Calculated properties

CdAlSbSe (Pca21) | r²SCAN+rVV10 | ρ_calc 4.95 g/cm³ | energy above the lowest-energy combination of other phases 8 meV/atom | cohesion energy 3.15 eV atom⁻¹
AuCAs (P2/m) | r²SCAN+rVV10 | ρ_calc 9.67 g/cm³ | energy above the lowest-energy combination of other phases 50 meV/atom | cohesion energy 4.82 eV atom⁻¹ | total DOS at the Fermi energy 0.18 per eV per atom
AlN (Fd-3) | r2SCAN meta-GGA | ρ_calc 1.97 g/cm³ | energy above the lowest-energy combination of other phases 348 meV/atom | cohesion energy 5.47 eV atom⁻¹; vs experiment: AlN (P63mc): density = 3.3 g/cm³ (ceramic, AlN > 97%), cohesive energy = 5.76 eV per atom (heats of formation)
ThCu5Sb3 (P21/m) | r²SCAN+rVV10 | ρ_calc 8.94 g/cm³ | energy above the lowest-energy combination of other phases 110 meV/atom | cohesion energy 4.15 eV atom⁻¹ | total DOS at the Fermi energy 0.34 per eV per atom
Au4O5Te (I-4m2) | r2SCAN meta-GGA | ρ_calc 10.43 g/cm³ | energy above the lowest-energy combination of other phases 142 meV/atom | cohesion energy 3.30 eV atom⁻¹ | total DOS at the Fermi energy 0.15 per eV per atom
Ni2GeTe5 (Pm) | r²SCAN+rVV10 | ρ_calc 7.19 g/cm³ | energy above the lowest-energy combination of other phases 97 meV/atom | cohesion energy 3.40 eV atom⁻¹ | total DOS at the Fermi energy 0.58 per eV per atom
Zr10CdZn9Sn5 (Cm), spin polarisation off | r2SCAN meta-GGA | ρ_calc 7.61 g/cm³ | cohesion energy 3.91 eV atom⁻¹ | total DOS at the Fermi energy 0.629 per eV per atom
MgSn2VO6 (P-1) | r²SCAN+U | ρ_calc 5.37 g/cm³ | energy above the lowest-energy combination of other phases 67 meV/atom